Simulation summary

Crystal	Symmetry	Theory	me* [m_e]
Ba₆La₂Fe₄O₁₅ (barium lanthanum iron oxide)	Cc	r²SCAN+U	17.00